Calculated properties

Formula; Space group; Method; Result
KCuScCl6; C2, No. 5; HSE06; calculated band gap 2.88 eV
CsSrCdF6; Imma; r2SCAN; "zz component of the Cs electric-field-gradient tensor in its principal axis system 4.05 ×10²¹ V/m²; η of the EFG at Cs 0.02; unsigned quadrupole coupling constant (QCC) of Cs 0.336 MHz; highest Cs NQR frequency 0.072 MHz; zz component of the Sr electric-field-gradient tensor in its principal axis system -8.58 ×10²¹ V/m²; η of the EFG at Sr 0.14"